B4V3 (#71), r2SCAN-optimized geometry with lattice parameters a < b < c
functional: DFT (r2SCAN)
ρ₀λ product along a (constant mean free path approximation): 8.03 ×10⁻¹⁶ Ω m²
product of bulk resistivity and electron mean free path for current along b, with constant mean free path: 10.0 ×10⁻¹⁶ Ω m²
ρ₀λ product along c (constant mean free path approximation): 10.4 ×10⁻¹⁶ Ω m²
ρ×λ figure of merit (constant mean free path, from the isotropic average of the conductivity tensor): 9.36 ×10⁻¹⁶ Ω m²

(101)-oriented alpha-cristobalite SiO2 with 4.9 Q3 Si-OH surface sites per nm², band of the O-H stretch of weakly hydrogen-bonded OH bonded to Si (2 modes per cell) at the reacting site after the step O-H* + Si(nPr)(OMe)3 → O-Si(nPr)(OMe)2* + MeOH, cell area 1.6 nm²
functional: rev-vdW-DF2
remark: such values missed their lab check in r2SCAN+rVV10; the product may have lower forms
intensity-weighted harmonic frequency ΣI_iω_i/ΣI_i: 3577 1/cm

gas-phase dissociative ionization e⁻ + InMe2(SMe) → InMe2⁺ + SMe + 2 e⁻
functional: ωB97M-V//ωB97X-D3(BJ)
remark: not checked against measurements
thermochemical threshold E_th(0 K): 8.95 eV

bare W(110) surface, reaction SiMe2(C2H4CF3)(NMe2) → SiC6H13NF3* + CH3* (SiMe2(C2H4CF3)(NMe2) = (dimethylamino)dimethyl(3,3,3-trifluoropropyl)silane), 1.13 nm² supercell
functional: optB88-vdW//r²SCAN+rVV10
remark: not checked against measurements
reaction energy with the products still adsorbed and the surface annealed, referenced to the separated reactants: -2.54 eV

fcc Al, vacancy-mediated Ag diffusion on the Al sublattice, path: the lowest for long-range travel
functional: RPBE
diffusion energy barrier: 0.60 eV

gas-phase dissociative electron attachment e⁻ + HfMeF2 → HfMeF⁻ + F
functional: ωB97M-V//ωB97X-D3(BJ)
remark: not checked against measurements
thermochemical threshold E_th(0 K): 6.23 eV

gaseous c-C3F6O, name: hexafluoropropylene oxide
functional: binary-encounter-Bethe (BEB) theory on Hartree-Fock orbitals with an ωB97M-V threshold
maximum total ionisation cross section by electron impact: 10.3 Å²

beta-N4Si3 (#176), H_i, net spin moment: 1 μB for charge 0, 0 μB for charge -1, metastable defect configuration for charge 0
functional: hybrid DFT (HSE06)
remark: one charge is never the lowest (negative U); such energies were too low in their lab check
vertical optical emission energy, conduction band to defect, charge 0 before capture: 2.04 eV
vertical photoionization energy for electron emission from charge state -1: 5.25 eV
vertical emission energy for radiative hole capture at charge state -1: 0.51 eV
E_opt (vertical), hole photoionization to the valence band from charge 0: 3.73 eV

(21-30) 180° domain wall in wurtzite Al0.630Sc0.370N, IDB* model, kink interval 2½ cells, step mechanism: kink motion, random configurations: 1, sites: 216
functional: r²SCAN+rVV10
remark: not checked against measurements
domain-wall energy: 199 mJ/m²

clean amorphous InGaZnO4, C atom (bonded to H and 2 C, and to Ga of the surface) of intact adsorbed MgCp2, surface concentration Γ = 0.86 nm⁻²
functional: r²SCAN ΔSCF on r²SCAN+rVV10 geometries
remark: its lab check passed, but had no case like this; one small patch, and a learned potential made the glass; partly dissociated, with a bond stretched by over 18%; at best metastable, as a reacted form is lower
C 1s binding energy (referenced to the vacuum level of the adsorbate-free surface, calibrated to one measured line): 289.41 eV

single gas-phase pair of neutral S and Tc atoms, energies in the center-of-mass system, classical scattering by the repulsive branch of the lowest state identified
functional: scalar-relativistic r²SCAN
remark: not checked against measurements
diffusion cross-section Q⁽¹⁾ at E = 100 eV: 3.73 Å²
diffusion cross-section Q⁽¹⁾ at E = 300 eV: 2.33 Å²
diffusion cross-section Q⁽¹⁾ at E = 1000 eV: 1.19 Å²
diffusion cross-section Q⁽¹⁾ at E = 3000 eV: 0.574 Å²

gas-phase dissociative ionization e⁻ + SiMe2(OSiMe3) → SiMe2 + OSiMe3⁺ (rearranged) + 2 e⁻
functional: ωB97M-V//ωB97X-D3(BJ)
remark: not checked against measurements
thermochemical threshold E_th(0 K): 10.36 eV

perovskite-phase SrHfO3 with 1 scandium and 1 niobium co-substituted for hafnium in every 8 formula units, lowest-energy configuration found, zero stress, space group P-1, pseudocubic axes with a ≤ b ≤ c
functional: DFT-PBEsol
remark: not checked against measurements
a-axis length: 4.054 angstrom
b lattice parameter: 4.059 angstrom
lattice constant c: 4.061 angstrom
formula unit volume V_fu: 66.82 Å3
mean metal–anion–metal bridging angle between octahedra: 157.2 deg
maximum deviation of the cell angles from 90°: 0.4 deg

wurtzite GaN with Mg on 25% of the cation sites and Ta on 12.5% of the cation sites, stress-free, one quasi-random Ga30Mg12Ta6N48 cell
functional: hybrid DFT (HSE06)
remark: not checked against measurements
v_L along c at constant D: 6.78 km/s

[TeOF(OH)4]⁻ anion in water, geometry: octahedral, multiplicity: 1
functional: ωB97M-V/SMD//B3LYP-D4 with no outer waters
IAO net charge q(Te): 2.82 e
fluorine ligand partial charge from intrinsic atomic orbital analysis: -0.66 e
mean IAO partial charge on the OH ligands: -0.50 e
IAO charge on the oxo ligand: -1.14 e
maximum hydrogen IAO charge: 0.411 e

gas-phase reaction AsH2(OH) → AsH + H2O
functional: transition-state theory on PBE0-D3(BJ)
remark: not checked against measurements; the products need a change of spin
log10[k∞(200 °C)/s⁻¹]: -10.1
log10[k∞(300 °C)/s⁻¹]: -5.9
log10[k∞(400 °C)/s⁻¹]: -3.0

HfO4Zr (#7), nearest-neighbor C_O–N_O pair, polar orthorhombic phase, Hf and Zr in alternate (001) planes, charge -1, on the O site with 2 Hf at 2.12 to 2.24 Å and 2 Zr at 2.15 to 2.26 Å and the O site with 2 Zr at 2.04 to 2.16 Å and 1 Hf at 2.13 Å, atom: Hf with 5 O at 2.03 to 2.36 Å, 1 N at 2.07 Å and 1 C at 2.31 Å, 2.1 Å from the defect
functional: HSE06 ΔSCF on r²SCAN geometries
remark: such values missed their lab check, which had only other elements; the frozen core may make Hf's shifts 10 to 20% too large
E_B(Hf 4f) − E_B(Hf 4f, perfect crystal): -1.24 eV

amorphous SiOCN with 11% H (modelled as Si40O40N18C10H14), reaction Si-N + HCl → Si-Cl + H-N of one molecule with one Si-N bond, at one 1.75 Å bond picked for a low product, with the attacked Si bonded to 2 O and 2 N, and the leaving N to 3 Si at angles of 125° and 126° to the bond
functional: r²SCAN on r²SCAN+rVV10 geometries
remark: barely checked against measurements; the glass is a bond-switching model; probably about 0.2 eV too low, to judge by coupled cluster on molecules; the highest of 2 saddles
TS energy (relative to the isolated molecule and bare glass): 0.66 eV
barrier to reaction from the molecule's energetically most favourable state beside the bond: 0.91 eV

vacuum-separated HfO2 (100) slab containing 6 cation planes and constructed from the antipolar orthorhombic structure (space group Pbca), indices based on a 10.0 × 5.2 × 5.0 Å unit cell, -1.5% in-plane biaxial strain, no adsorbates
functional: r²SCAN+rVV10
remark: not checked against measurements
mean d(M–O_2c) on the higher-E_vac face: 2.02 angstrom
mean Bader charge on O atoms coordinated to 2 cations on the higher-vacuum-level face: -1.27 e
mean d(M–O_3c) on the higher-E_vac face: 2.07 angstrom
mean Bader charge on O atoms coordinated to 3 cations on the higher-vacuum-level face: -1.30 e
mean d(M–O_4c) on the higher-E_vac face: 2.19 angstrom
mean Bader charge on O atoms coordinated to 4 cations on the higher-vacuum-level face: -1.34 e

Al3Sc (#221), unsupported (100) film with a thickness of 1.84 nm, made, 9-atomic-layer slab with two Al-terminated surfaces
functional: DFT (r2SCAN)
Fermi-level DOS per atom: 0.243 states/(eV atom)

non-crystalline In–Ga–Zn oxide with [In]:[Ga]:[Zn] = 2:1:1, O atom (bonded to 2 In and 1 Ga; 2.75 Å from the defect) at an O vacancy holding one H (charge +1; as H on metal; the missing O was bonded to 2 Ga and 1 Zn; nearest metals Ga at 1.8 Å, Zn at 1.9 Å, Ga at 2.6 Å, Ga at 2.7 Å and Ga at 3.7 Å)
functional: DFT (r2SCAN)
remark: not checked against measurements; a learned potential made the glass; without the cell's charged background, about 0.2 eV higher per unit of positive charge; with the core hole its sign may differ
initial-state ΔBE(O 1s) vs. the O mean in the defect-free film: -0.19 eV
ΔE_B(O 1s, initial state) with respect to the same site in the defect-free cell: 0.01 eV

clean RuAl(110) slab, C atom (bonded to H and 2 C, and to Ru of the surface; one of 3 alike) of intact adsorbed pyridine, surface concentration Γ = 1.00 nm⁻²
functional: r²SCAN on r²SCAN+rVV10 geometries
ground-state Bader charge of C: -0.06 e
net Bader charge of the core-ionized carbon atom, core-hole charge included: -1.19 e
increase in the adsorbate's Bader electron population with the core hole (an overestimate of the charge transfer): 0.88
spread of initial-state C 1s binding-energy shifts over like sites (maximum minus minimum): 0.33 eV

H + YCl3 → HCl + YCl2 (abstraction, gas phase)
functional: transition-state theory with Eckart tunneling on r²SCAN-D4//ωB97X-D3(BJ)
remark: not checked against measurements
log10 of the bimolecular rate constant in cm³/(molecule·s) at 100 °C (high-pressure limit): -19.3
log10 of the bimolecular rate constant in cm³/(molecule·s) at 200 °C (high-pressure limit): -16.7
log10 of the bimolecular rate constant in cm³/(molecule·s) at 300 °C (high-pressure limit): -15.0
log10 of the bimolecular rate constant in cm³/(molecule·s) at 400 °C (high-pressure limit): -14.0

tin-doped In2O3 (Ia-3) containing 9.5×10²⁰ cm⁻³ of substitutional Sn_In (3.12% of that sublattice), periodically repeated neutral dopants, site with 6 O neighbors and point symmetry -3, r2SCAN lattice constants of the pristine host, no SOC
functional: TASK on r²SCAN geometries
remark: not checked against measurements; another form is close in energy, and other methods may prefer it
band velocity at the Fermi surface normalized to the undoped band's (corrected for the dopant array's band folding): 1
Bloch spectral weight of the unfolded band at the Fermi level E_F: 98 %
contribution of tin orbitals to the band on the Fermi surface (FS): 3.3 %
wavefunction weight of the undoped band on the replaced atom at k_F: 1.7 %